{"formula": "SiC", "sg": "P6_3mc", "case": "Si-site Cr at the Si-core 90° partial (Shockley type, basal plane), 4H polytype, Burgers vector 1/3⟨1-100⟩, line along ⟨11-20⟩, glide plane (0001), core structure: glide set, with the single-period reconstruction, one defect per 12.3 Å of line", "xc": "r²SCAN", "remark": "not checked against measurements", "(+1/0) transition level above the bulk valence band maximum for the defect at the dislocation core [eV]": 0.87, "(0/-1) transition level above the bulk valence band maximum for the defect at the dislocation core [eV]": 1.53, "ε(0/-1) − E_VBM in the bulk [eV]": 2.19}
{"formula": "Si", "sg": "Fd-3m", "case": "S on Si's site at the Frank partial of interstitial type, Burgers vector 1/3⟨111⟩, line along ⟨110⟩, fault plane (111), core structure: 5/7 ring, with every atom fourfold, one defect per 15.4 Å of line", "xc": "r²SCAN", "remark": "not checked against measurements", "(+1/0) transition level above the bulk valence band maximum for the defect at the dislocation core [eV]": 0.36, "ε(+2/+1) − E_VBM in the bulk [eV]": 0.23, "ε(+1/0) − E_VBM in the bulk [eV]": 0.58}